First-principles data

1. Al6 As5 Be1 P2 (C2), distant dopant pair: GFN1-xTB (tight binding) (remark: doubtful: it includes the strain energy of another functional's geometry) energy change ΔE on forming the pair from isolated defects -0.016 eV
2. alpha-Bi2SeO5: r²SCAN+D3(BJ) calculated largest energy gap near the Fermi level 3.302 eV, calculated HOMO-LUMO energy gap ΔE_HL 3.302 eV
3. As4 Pd1 Pt3 Zr3 (Cm): HISS (remark: doubtful: it includes the strain energy of another functional's geometry) alloy formation enthalpy from the I-42m parent compounds Zr3Pt4As4 and Zr3Pd4As4 -1.570 meV/atom
4. Ag1 As1 Cu2 S4 (Fmm2): DFT-PBEsol cell volume per atom 19 Å^3/atom
5. (11-20)-oriented Li2 Mg1 N2 Zn1 surface (R3m), 8.7-Å-thick slab: DFT-PBEsol surface energy σ 1.3 J/m²
6. Ti4CP2N (P-3m1), (11-20) surface, 4.7 Å film: DFT-HSE06 calculated electronic band gap 0.0 eV
7. Ge1 Ni2 Si1 Ta2 (Pmc21), arsenic at the silicon position (AsSi), 1 out of 4: r²SCAN+SOC (remark: doubtful: it includes the strain energy of another functional's geometry) substitutional energy 0.6 eV
8. Pd2 Sc3 (P4/mmm): vdW-DF3-opt2 near-Fermi-level density of states (DOS, window half-width ≈ 0.2 eV) 1.085 states/eV per atom
9. Bi2 Fe1 Zr6 (P31m), neutral zirconium-on-bismuth antisite defect (ZrBi), 27-atom supercell, referenced to the pure elements: DFT (LDA) (remark: doubtful: it includes the strain energy of another functional's geometry) E_form 2.0 eV
10. Cu1 Pt6 W1 (P4/mmm): DFT-PBEsol near-Fermi-level density of states (DOS, window half-width ≈ 0.4 eV) 0.715 states/eV per atom
11. (100)-oriented Al6 Au2 Pd1 surface (Immm), 8.5-Å-thick slab: DFT (LDA) near-Fermi-level density of states (DOS, window half-width ≈ 0.2 eV) 0.444 states/eV per atom
12. Cd5 S1 Te4 (Cm), phosphorus at the tellurium position (PTe) (site 4 of 4), 1 out of 12: DFT-HSE06 calculated largest energy gap near the Fermi level 1.347 eV, calculated HOMO-LUMO energy gap ΔE_HL 0.000 eV
13. MgCdZnS3 (P63mc), (10-10) surface, 3.4 Å film: HSE03 calculated E_g (direct) 2.180 eV
14. (010)-oriented Fe1 Ir5 surface (Cm), 4.1-Å-thick slab: DFT-HSE06 calculated electronic band gap 0.0 eV
15. Ti4C3Ge (P63/mmc): SevenNet-0 (machine-learned potential) c44 93.20 GPa, Poisson's ratio (Voigt–Reuss–Hill average) 0.281
16. Au4 Bi1 In1 (Cmcm), lead at the indium position (PbIn), 12.5% Pb doping: r²SCAN+SOC (remark: doubtful) near-Fermi-level density of states (DOS, window half-width ≈ 0.4 eV) 0.351 states/eV per atom
17. Al2 Ga1 In1 S2 Se1 Te1 (Pm): DFT-HSE06 (remark: doubtful: it includes the strain energy of another functional's geometry) formation energy -0.6 eV atom⁻¹
18. CoPt2Ni2Si4 (P3m1), (11-20) surface, 3.9 Å film: BEEF-vdW vacuum work function 5.0 eV
19. Cd1 Ge1 K2 S3 Se1 (Cm): SCAN (remark: doubtful) harmonic average of the effective mass of holes over crystal directions 0.893 m₀
20. InGaAl3Sb5 (Imm2), (010) surface, 8.8 Å film: mBEEF (remark: doubtful: it includes the strain energy of another functional's geometry) surface energy σ 0.6 J/m²
21. (110)-oriented Hf3 In1 Ti1 surface (Cmcm), 8.1-Å-thick slab: DFT-r2SCAN calculated electronic band gap 0.0 eV
22. Ag1 Cu5 P1 (P4/mmm), neutral silver vacancy (VAg), 28-atom supercell, referenced to the pure elements: DFT-PBEsol E_form 1.5 eV
23. Bi1 Sb3 Te6 (Imm2): DFT-r2SCAN cell volume per atom 32 Å^3/atom
24. Se1 Te1 Zr1 (P63mc), 2D slab, 5-layer: rVV10 near-Fermi-level density of states (DOS, window half-width ≈ 0.2 eV) 0.258 states/eV per atom